First-principles data

We ran harmonic transition-state theory on rev-vdW-DF2 on Al(CH₃)₂Cl* → Al(CH₃)₂* + Cl* on Al-terminated RuAl(100) with 5.6 Cl nm⁻² preadsorbed (1.07 nm² of surface per periodic cell) (remark: this method missed its lab check on clean surfaces' barriers; the search may have missed a lower arrangement of the layer; any barrier to entering the layer is left out; only an estimate, as no saddle converged; may be too fast, as any rise to the separated fragments isn't counted) and found that its base-10 logarithm of the reaction probability per incident gas molecule at 300 °C, if not blocked by the layer is -1.8.
When He in an interstitial position in rutile germanium dioxide (at the energy minimum of the migration path) is calculated with DFT (PBEsol) (remark: not checked against measurements), the relaxation volume ΔV_rel of the 0 charge state is 3.9 Å³.
When beryllium and germanium co-doped AlN, hexagonal BN-like polymorph with planarity enforced, 25% and 25% of cation sites respectively (fully relaxed Al₂₄Be₁₂Ge₁₂N₄₈ supercell, one special quasi-random structure) is calculated with DFT (r2SCAN) (remark: not checked against measurements), the unit-cell dimension a is 3.172 Å and the lattice parameter c is 4.422 Å.
When an O atom (bonded to 3 Ga; 2.67 Å from the defect) at interstitial H (charge -1; as a hydroxyl; nearest metals Zn at 2.4 Å, Ga at 2.4 Å, Ga at 2.4 Å, Ga at 2.5 Å and Ga at 2.7 Å) in non-crystalline In–Ga–Zn oxide with [In]:[Ga]:[Zn] = 1:4:1 is calculated with DFT (r2SCAN) (remark: not checked against measurements; a learned potential made the glass; metals trap two of the electrons, and in HSE06 such forms are almost never as stable as charge +1; includes a lasting rearrangement of the glass; without the cell's charged background, about 0.2 eV higher per unit of positive charge; with the core hole its sign may differ), the O 1s BE shift (initial state only) vs. mean O BE of the defect-free film is 0.02 eV and the initial-state ΔBE(O 1s) vs. the same atom without the defect is -0.42 eV.
We ran HSE06 on r²SCAN geometries on an O atom (bonded to 2 In and 1 Zn; to 3 In and 1 Zn without the defect; 2.91 Å from the defect) at interstitial H (charge +1; as a hydroxyl; nearest metals Zn at 2.5 Å, Zn at 2.5 Å, Zn at 2.7 Å, Zn at 2.7 Å and In at 2.8 Å) in amorphous ternary oxide containing indium and zinc in a mole ratio of 1 to 2 (remark: such values missed their lab check; a learned potential made the glass) and found that its ¹⁷O QCC (C_Q) is -2.10 MHz.
We ran optB88-vdW//rev-vdW-DF2 on the reaction Ni(tmeda)Cl2* → Ni(CH3N(CH3)CH2CHN(CH3)CH3)Cl2* + H* on Ni(111) (tmeda: tetramethylethylenediamine) (remark: this method puts whole depositions too far uphill) and found that its reaction energy relative to isolated adsorbed species, without coadsorbate interactions is -0.66 eV.
We ran DFT (r2SCAN) on Ga on Ta's site in amorphous Ta75Si25 (mean over sites) (remark: not checked against measurements; a learned potential made the glass; some hops end in hardly any well; only 2 sites gave a value; sites were chosen for an easy hop of the host's atom) and found that its ΔE‡ for the hop into a neighboring Ta vacancy is 0.51 eV and its vacancy-assisted diffusion activation energy measured from the Ta self-diffusion value (difference of migration barriers, less the binding to the vacancy) is 0.18 eV.
We ran r²SCAN+rVV10 on Ir_4 on NH-terminated TiN(111), NH filling every site of the next N layer (lowest-energy geometry found, no chemical reaction with the support) (remark: this method missed its lab check; a much lower form counts as reacted only by a slightly stretched bond; rests on an intact structure that is metastable against reacting with the surface; an idealized termination) and found that its detachment energy of one atom to an isolated adatom is 2.00 eV.
When the reaction O-H* + (O)2GaMe* → (O)3Ga* + CH4 (later ligand exchange; following O-H* + GaMe3 → O-GaMe2* + CH4 and then O-H* + O-GaMe2* → (O)2GaMe* + CH4; the grafted Ga is bonded to two O and one OH of the surface) on hydroxylated α-Al₂O₃(0001) slab carrying 15.3 bridging OH groups per square nanometre (calculated in a cell of 1.37 square nanometers) is calculated with transition-state theory on r²SCAN+rVV10 (remark: this method missed its lab check on barriers), the base-10 logarithm of the rate constant in s⁻¹ for crossing the activation barrier at 100 °C is -7.0, the base-10 logarithm of the rate constant in s⁻¹ for crossing the activation barrier at 200 °C is -2.8, the base-10 logarithm of the rate constant in s⁻¹ for crossing the activation barrier at 300 °C is 0.0 and the base-10 logarithm of the rate constant in s⁻¹ for crossing the activation barrier at 400 °C is 1.9.
When gas-phase ligand exchange between SiH₃N(CH₃)₂ and SnCl₄ to form SiH₂ClN(CH₃)₂ and SnHCl₃ is calculated with ωB97X-D3(BJ), the entropy change from separated reactants to the transition state on the singlet potential energy surface at 298 K and 1 bar is -168.5 J/(mol K) and the ΔE_ZPE (singlet TS minus separated reactants) is 5.5 kJ mol⁻¹.
We ran harmonic transition-state theory on rev-vdW-DF2 on the reaction MoCp2Cl2* → MoCp2Cl* + Cl* on Mo(110) precovered with 11.4 Si per nm² (1.75 nm² cell) (remark: this method missed its lab check on clean surfaces' barriers; the surface itself rearranges; may be too fast, as any rise to the separated fragments isn't counted) and found that its log10 of the forward rate constant in s⁻¹ at 200 °C is 10.8, its log10 of the forward rate constant in s⁻¹ at 300 °C is 11.2 and its log10 of the forward rate constant in s⁻¹ at 400 °C is 11.5.
When a C atom (in C10H10Co2O4; bonded to O and Co, and to 3 Rh of the surface) of reacted dicobalt hexacarbonyl tert-butylacetylene (split into C10H10Co2O4 (on Rh) and 2 × CO (on Rh)) on bare (111)-oriented rhodium surface (surface coverage 1.01 nm⁻²) is calculated with PBEsol ΔSCF on r²SCAN+rVV10 geometries (remark: not checked against measurements; other products may be lower), the core-level C 1s binding-energy shift (relative to C bonded to O and Co in gaseous CCTBA, a mean over 6 such atoms, after adding the adsorbate-free surface's work function) is -2.29 eV.
We ran DFT (r2SCAN) on vacancy-assisted Zr migration in Nb₄N₃ [I4/mmm] (substituting for Nb, as a complex with a vacant Nb site) and found that its net atomic charge of Zr from Bader analysis, lowest-energy state is 1.83 e, its μ(Zr) in the lowest-energy state is 0 μ_B, its relaxation volume in the lowest-energy state is -0.6 Å³ and its shortest Zr-N distance in the lowest-energy state is 2.22 Å.
We ran r²SCAN+rVV10 on the band of the Al-O stretch of OH bonded to Al (one mode per cell) on AlN(10-10), with one OH on each top Al and one H on each top N (0.9 nm² cell) and found that its relative contribution of the named vibration to the band is 76 %.
When In_5 on clean Ge(100)-p(2×2) with buckled dimers (lowest-energy structure lying parallel to the surface) is calculated with r²SCAN+rVV10 (remark: the flat form isn't level), the min. d(In–In), intracluster is 2.92 Å, the distance to the nearest surface Ge atom is 2.71 Å, the cluster net charge from Bader analysis is 1.47 e, the sum of the Hirshfeld spin moments of the cluster atoms is 0.4 μ_B and the E_adh, frozen free-cluster reference (positive = bound) is 9.40 eV.
When the gas-phase dissociation HfCl3(hmds)⁻ → HfCl2(hmds) + Cl⁻ (hmds: bis(trimethylsilyl)amido) is calculated with ωB97M-V//ωB97X-D3(BJ) (remark: not checked against measurements), the energy of dissociation at 0 K is 2.59 eV.